First-principles data

HSE06 run on In2Sc3Y2N7 (space group No. 160), As(N) (site 3 of 7), substitution level 1/21 (remark: doubtful: it includes the strain energy of another functional's geometry) finished: energy of substitution = 3.51 eV
r²SCAN run on LaPo (space group No. 225), neutral v(Po), periodic cell with 32 atoms finished: mean radial shift ⟨Δr⟩ of the defect's first neighbours (negative if inward) = -0.151 Å, maximum host-atom displacement = 0.151 Å
r²SCAN run on CrNa2F4 (space group No. 14), (010) slab, 14.0 Å slab finished: net magnetic moment μ = 0.57 Bohr magnetons per atom
r2SCAN+rVV10 run on Co3IrNb2 (space group No. 194) (remark: doubtful: a missing or small moment may come from starting with too little spin, or none) finished: density of states N(E) averaged over approximately E_F ± 0.4 eV = 1.233 states/eV per atom
GGA-PBEsol run on Ta3Se4 (space group No. 176) finished: density of states N(E) averaged over approximately E_F ± 0.4 eV = 0.362 states/eV per atom, G_VRH = 52.09 GPa, E_VRH = 131.0 GPa, elastic tensor component C11 = 129.6 GPa, elastic tensor component C12 = 43.82 GPa, elastic tensor component C13 = 77.19 GPa
HSE06 run on BaSiF6 (space group No. 225), (110) slab, 6.0 Å slab finished: specific surface energy = 0.45 J/m2
HSE06 run on Ga8P7As (space group Fmm2), Ge substituting for P (site 3 of 3), 1 in 14 (remark: doubtful: it includes the strain energy of another functional's geometry) finished: energy of substitution = 1.91 eV
r²SCAN run on Fe2Al3Si (space group Fd-3m), Sn substituting for Fe, 1 in 8 finished: energy of substitution = 3.48 eV
LDA run on Rh6SrSb3As (space group No. 187), Ru(Rh) (11-fold site), substitution level 1/18 (remark: doubtful: it includes the strain energy of another functional's geometry) finished: energy of substitution = 0.59 eV
GGA-PBEsol run on Sn3Ge3Si2 (space group No. 25), Ga(Sn) (next to 4 Si), substitution level 1/12 finished: energy of substitution = -0.21 eV
MACE-MPA-0 (machine-learned potential) run on Rh2NiGa3 (space group P4/mmm) finished: frequency of the lowest Γ-point optical mode (negative values denote imaginary frequencies) = 76.48 cm⁻¹
r2SCAN+D3(BJ) run on Sn4PdPt (space group No. 123), Au(Pt), substitution level 1/4 (remark: doubtful: it includes the strain energy of another functional's geometry) finished: energy of substitution = 1.24 eV
GGA-PBEsol run on Si2CN4 (space group No. 41), Ge(C), substitution level 1/4 finished: calculated largest spacing between adjacent energy levels near the Fermi level = 2.608 eV, calculated HOMO-LUMO gap = 2.608 eV
r²SCAN run on ZnPd2Y3 (space group No. 164), (10-10) slab, 12.8 Å slab finished: calculated band-gap energy = 0.00 eV
SevenNet-l3i5 (machine-learned potential) run on Al2CoRh (space group No. 225), (110) slab, 12.3 Å slab finished: specific surface energy = 1.66 J/m2
GGA-PBEsol run on VCr3InTe8 (space group No. 160), neutral Va(Te) (next to 2 Cr, 1 In and 1 V), periodic cell with 26 atoms finished: density of states N(E) averaged over approximately E_F ± 0.4 eV = 0.401 states/eV per atom, spin polarization near E_F = 69.99 %, total magnetic moment per cell = 19.98 μB, highest spin magnetic moment among all atomic sites = 3.100 μB